Computed values

An In atom (bonded to 5 O; 3.28 Å from the defect) at interstitial H (charge -1; as a hydroxyl; nearest metals Zn at 2.4 Å, In at 2.6 Å, In at 2.6 Å, Zn at 2.8 Å and In at 3.2 Å) in amorphous InGaZnO4 was studied in r²SCAN (remark: such values missed their lab check, which had only other elements; a learned potential made the glass; it may ionize in a larger cell; metals trap two of the electrons, and in HSE06 such forms are almost never as stable as charge +1; includes a lasting rearrangement of the glass), where its ¹¹⁵In quadrupolar coupling constant C_Q equals -108 MHz and its η (EFG) equals 0.73.